Simulation summary

Q: What does PBEsol+D3(BJ) give for Ga2AlN2P [#44] (remark: doubtful: the gap is so narrow that the bands may be crossed or inverted)?
A: The calculated smallest direct gap is 0.230 eV.

Task: estimate the r2SCAN result for Co incorporated on the Pt sublattice (Co_Pt) in PtPd4InGe (platinum palladium indium germanide) [#123] (substituted fraction x = 1/4).
Answer: lattice constant a 4.024 Å, lattice constant c 6.959 Å, mean distance from the doped site to its 12 nearest neighbours 2.823 Å and change in volume per atom -0.415 %

Task: estimate the MS1 result for Mg2Pb2Se3Te [#1].
Answer: calculated smallest direct gap 1.618 eV

Task: estimate the HSE06 result for Sn incorporated on the As sublattice (Sn_As) in RbK2Cu3As2 (rubidium potassium copper arsenide) [#166] (substituted fraction x = 1/8).
Answer: calculated widest gap near the Fermi level 0.842 eV, calculated gap between filled and empty levels 0.000 eV, net spin moment of the cell 1 μB and largest spin moment on one atom 0.262 μB

Task: estimate the PBEsol result for the (110) surface of AgAlO2 [I-42d] (10.5 Å film).
Answer: electron affinity 5.09 eV

Q: What does HSE06 give for Nb2VSe4 (niobium vanadium selenide) [#12] (remark: not the ground state)?
A: The net moment is 0.35 μB/atom.

Task: estimate the rVV10 result for VPtS2Se2 [#12].
Answer: density of states within about 0.4 eV of the Fermi level 0.474 states/eV per atom, spin polarisation near the Fermi level 33.06 %, shear modulus (Hill average) 26.21 GPa, Young's modulus (Hill average) 66.87 GPa, largest spin moment on one atom 1.097 μB and Poisson's ratio (Hill average) 0.276

Q: What does PBEsol give for a (11-20)-oriented surface of AuInSb (gold indium antimonide) [#156] (10.1 Å thick layer)?
A: The surface energy is 0.67 J/m2.

Q: What does PBEsol give for a neutral vacant Cs site (Va_Cs) in intermetallic Cs2SrMgBi2 [#115] (24 atoms per supercell) (remark: doubtful: the moment doesn't fit the electron count, so bands are partly filled on this k-mesh)?
A: The net spin moment of the cell is 0.677 μB and the largest spin moment on one atom is 0.061 μB.

Q: What does optB86b-vdW give for Fe incorporated on the Cu sublattice (Fe_Cu) in intermetallic Pd7Cu [#225] (substituted fraction x = 1/4) (remark: doubtful)?
A: The density of states within about 0.4 eV of the Fermi level is 1.332 states/eV per atom and the net spin moment of the cell is 7.703 μB.

Task: estimate the PET-MAD-S 1.6 (machine-learned potential) result for Au incorporated on the Ru sublattice (Au_Ru) in intermetallic LaRu2Ga2 [#139] (substituted fraction x = 1/10).
Answer: substitution energy -0.85 eV

Task: estimate the PBEsol result for the (110) surface of Sc4FeGa3 [P4/mmm] (9.1 Å film).
Answer: density of states within about 0.2 eV of the Fermi level 0.869 states/eV per atom, spin polarisation near the Fermi level -25.56 % and largest spin moment on one atom 1.155 μB

Task: estimate the MACE-MPA-0+D3(BJ) (machine-learned potential) result for Ca4AlGa3As4O4 [#8].
Answer: transverse speed of sound in a polycrystal 2.914 km/s and elastic Debye temperature 365.4 K

Q: What does HSE06 give for HfVN2 (hafnium vanadium nitride) [#123]?
A: The density of states within about 0.4 eV of the Fermi level is 0.570 states/eV per atom.

Q: What does r²SCAN+rVV10+SOC give for LaCuAuGe2 (lanthanum copper gold germanide) [#119]?
A: The density of states within about 0.2 eV of the Fermi level is 0.255 states/eV per atom.

Q: What does r2SCAN give for Cs2KRbIn4O4 [#1]?
A: The volume is 26.4 Å³/atom.

Task: estimate the PBEsol result for a neutral In vacancy in In4AsSb3 [I-42m] (32-atom cell, from the pure elements) (remark: doubtful).
Answer: defect formation energy 2.23 eV

Task: estimate the rVV10 result for Zr2I2BrCl [#1].
Answer: bulk modulus 26 GPa

Task: estimate the r²SCAN+D3(BJ) result for Mo incorporated on the Nb sublattice (Mo_Nb) (site 1 of 2) in niobium trisulfide-I [#2] (substituted fraction x = 1/8).
Answer: substitution energy 2.04 eV

Task: estimate the PET-OMat-S (machine-learned potential) result for a neutral vacant S site (Va_S) (next to 3 Hf) in a sheet of Hf2TiS4Se2 (27 atoms per supercell, pure elements as reference).
Answer: defect formation energy 2.66 eV

Q: What does r²SCAN+rVV10 give for intermetallic CrRh2(010) [#63] (20.5 Å thick layer)?
A: The work function is 5.06 eV.

Task: estimate the rVV10 result for CoIn4 [Pm-3m].
Answer: density of states within about 0.4 eV of the Fermi level 0.533 states/eV per atom

Task: estimate the r2SCAN result for Si incorporated on the Al sublattice (Si_Al) (next to 8 Al and 4 Rh) in intermetallic Rh2Al5 [#194] (substituted fraction x = 1/20).
Answer: lattice constant a 7.899 Å, lattice constant c 7.798 Å, mean distance from the doped site to its 12 nearest neighbours 2.767 Å and change in volume per atom -0.350 %

Q: What does LDA give for HfZrVS6 [R3]?
A: The net moment is 0.11 μB/atom.

Q: What does vdW-DF-C09 give for LaGa2Si2 (lanthanum gallium silicide) [#164]?
A: The density of states within about 0.4 eV of the Fermi level is 0.368 states/eV per atom.

Task: estimate the PBEsol result for Ag3AuAl4S2Te6 [#1] (remark: doubtful: the cell and its end members may not have kept one structure).
Answer: energy of mixing from Ag2Al2STe3 and Au2Al2STe3 in the P1 structure 4.217 meV/atom

Task: estimate the r2SCAN result for neutral H at an interstitial site (H_i) in SrSnP2O8 [#147] (36 atoms per supercell).
Answer: net spin moment of the cell 1 μB and largest spin moment on one atom 0.253 μB

Task: estimate the PBEsol+D3(BJ)-ATM result for a (11-20)-oriented surface of UCu2P2 (uranium copper phosphide) [#164] (3.8 Å thick layer) (remark: doubtful: it includes the strain energy of another functional's geometry).
Answer: surface energy 1.84 J/m2

Task: estimate the vdW-DF-cx result for Nb substituting for Bi in La2BiO2 [I4/mmm] (1 in 5) (remark: doubtful: it includes the strain energy of another functional's geometry).
Answer: substitution energy 5.56 eV

Q: What does PBEsol give for Pd substituting for Pt in Pt2Ni3 [R-3m] (1 in 14)?
A: The substitution energy is 0.17 eV.

Task: estimate the PBEsol result for a neutral vacant Zr site (Va_Zr) (site 2 of 2) in ZrMoN2 (zirconium molybdenum nitride) [#148] (48 atoms per supercell).
Answer: density of states within about 0.4 eV of the Fermi level 0.341 states/eV per atom

Task: estimate the TM result for a neutral Ge vacancy in YSc2PtGa3Ge2 [Amm2] (36-atom cell, from the pure elements) (remark: doubtful: it includes the strain energy of another functional's geometry).
Answer: defect formation energy 1.69 eV